Task: estimate the ωB97M-V//PBE0-D3(BJ) result for gaseous RuBr3.
Answer: energy of the sextet relative to the quartet 31.3 kJ/mol and energy of the doublet relative to the quartet 42.1 kJ/mol

Q: What does ωB97M(2)//PBE0-D3(BJ) give for gaseous RuI3?
A: The energy of the sextet relative to the quartet is 31.2 kJ/mol and the energy of the doublet relative to the quartet is 28.8 kJ/mol.